La5Co2Ag [I4/mcm] by r²SCAN -> average La Bader charge 0.90 e, average Co Bader charge -1.51 e, average Ag Bader charge -1.48 e
potassium amide [No. 11] by r2SCAN+rVV10 -> C11 40.8 GPa, C12 14.6 GPa, C13 10.9 GPa, C22 38.9 GPa, C23 7.8 GPa, C33 43.8 GPa
Zr2MnZn [P4/mmm] by r²SCAN -> average Bader volume of Zr 17.0 Å^3, average Bader volume of Mn 19.9 Å^3, average Bader volume of Zn 20.6 Å^3
Zr5Pt [No. 65] by r²SCAN -> absorption cross section per unit volume of a small sphere in water from 400 to 700 nm 15 μm²/μm³, absorption cross section per unit volume of a small sphere in water from 700 to 1350 nm 3.7 μm²/μm³
AgCoScF6 [No. 163] by r2SCAN+U -> bulk modulus K 52 GPa
RaLa2Cr2TiO9 [No. 65] by r2SCAN+U -> average Bader volume of Ra 22.1 Å^3, average Bader volume of La 17.7 Å^3, average Bader volume of Cr 7.3 Å^3, average Bader volume of Ti 6.7 Å^3, average Bader volume of O 11.6 Å^3
NdZn3 [No. 62] by r²SCAN -> plasma energy ħω_p 3.24 eV, Fermi velocity vF (rms) 3.71 ×10⁵ m/s, figure of merit ρ0λ 18.9 ×10⁻¹⁶ Ω m², smallest intraband plasma frequency 3.18 eV, Drude plasma energy (maximum over directions) 3.28 eV, resistivity–mean free path product along the best axis 18.8 ×10⁻¹⁶ Ω m²
La3P2S [No. 71] by r2SCAN+rVV10 -> La 5d partial density of states at the Fermi level per eV per La atom 0.42, La 4f partial density of states at the Fermi level per eV per La atom 0.064, P 3p partial density of states at the Fermi level per eV per P atom 0.071, S 3p partial density of states at the Fermi level per eV per S atom 0.039
C4H4AgN3O2 [No. 29] by r2SCAN+rVV10 shifted to the HSE06 gap -> direct absorption edge (α = 1 μm⁻¹) 5.21 eV, calculated onset–gap separation (E_onset − E_gap) 0.01 eV, direct absorption edge (α = 10 μm⁻¹) 5.43 eV, absorption coefficient at 589 nm from direct transitions 0.00 per μm, photovoltaic efficiency limit of a 0.5 μm film from direct optical transitions 0.0 %
MgAu3Sn [No. 59] by r²SCAN -> imaginary part of the interband dielectric function at 0.5 eV 92, imaginary part of the interband dielectric function at 0.75 eV 86, imaginary part of the interband dielectric function at 1 eV 63, imaginary part of the interband dielectric function at 1.25 eV 51, imaginary part of the interband dielectric function at 1.5 eV 31, imaginary part of the interband dielectric function at 2 eV 15
K2MgTe2 [No. 72] by r2SCAN + spin-orbit coupling -> hole-band spin splitting 0.00 meV, spin-splitting coefficient αVB 0.00 eV Å, conduction band spin-splitting energy 0.00 meV, conduction-band spin-splitting coefficient α 0.00 eV Å
TiFeRhPt [No. 119] by r²SCAN -> bulk modulus K 212 GPa
Ca2HfVO6 [P21/c] by r2SCAN+U -> bulk modulus K 181 GPa
BaCu3Sb2 [No. 12] by r²SCAN -> CIELAB lightness L* 71, CIE a* 3, CIELAB b* -2, metric chroma C*ab 4
Ce2Ni3BeSi4 [No. 115] by r²SCAN -> absorption cross section per unit volume of a small sphere in water from 400 to 700 nm 15 μm²/μm³, absorption cross section per unit volume of a small sphere in water from 700 to 1350 nm 4.8 μm²/μm³
LaScNi2Ga2 [No. 164] by r²SCAN -> width of the energy range where the principal components of Re ε differ in sign 0.00 eV, ⟨ε2^inter⟩ (800–2500 nm) 36
LaPd2Cu3 [No. 65] by r²SCAN -> real part ε1 of the complex permittivity for 633 nm light -5.0, ε″(633 nm) 24
La6Ag3N2 [No. 139] by r²SCAN -> zz component of the N electric-field-gradient tensor in its principal axis system -1.19 ×10²¹ V/m², asymmetry parameter of the electric field gradient at N 0.00, size of the N NMR quadrupolar coupling CQ 0.588 MHz, max. NQR freq. (N) 0.441 MHz
NaH2ICl8 [No. 12] by HSE06 -> calculated minimum vertical gap between the valence and conduction bands 3.25 eV, calculated band gap including spin-orbit coupling 2.89 eV, calculated minimum direct band gap with spin-orbit coupling 2.96 eV
Hf3VGa2N2 [No. 156] by r²SCAN -> calculated bandgap energy 0.00 eV
Tl4Ce3ScS8 [No. 166] by r2SCAN+rVV10 -> cell volume per atom 26.8 Å3/atom
Hf2Ni2P3 [No. 12] by r²SCAN -> CIELAB lightness L* 74, CIE a* 1, CIELAB b* 2, metric chroma C*ab 3
Ca2AuGa3 [Cm] by r²SCAN -> cell volume per atom 21.1 Å3/atom
Sr2Au4Zn3Ga [No. 115] by r²SCAN -> cell volume per atom 21.3 Å3/atom
SmBiW2O9 [No. 62] by r²SCAN -> formation energy from the elements -2.50 eV per atom
C12H10BiBr3N2 [No. 2] by r2SCAN+rVV10 -> closest H–C contact distance 1.08 Å, closest N–C contact distance 1.34 Å, nearest-neighbour C–C distance 1.35 Å, closest N–Bi contact distance 2.53 Å, closest Bi–Br contact distance 2.70 Å, closest H–Br contact distance 2.77 Å
La2PdIn2 [No. 12] by r²SCAN -> formation energy from the elements -0.72 eV per atom
Y4PtS2 [Cmcm] by r²SCAN -> Fermi-level density of states g(EF) in the presence of SOC 0.47 per eV per atom, cohesive energy with SOC 5.62 eV per atom
Sr3RhZn3 [No. 12] by r²SCAN -> zz component of the Rh electric-field-gradient tensor in its principal axis system -2.92 ×10²¹ V/m², asymmetry parameter of the electric field gradient at Rh 0.30
Ca2NiIrSb2 [No. 72] by r²SCAN -> magnetic moment per atom 0.00 μ_B/atom
Ni5O8 [No. 12] by r2SCAN+U -> C11 228 GPa, C12 98.6 GPa, C13 120 GPa, C22 378 GPa, C23 125 GPa, C33 335 GPa
Cs2NpAt6 [No. 225] by r2SCAN+rVV10 -> calculated bandgap energy 1.01 eV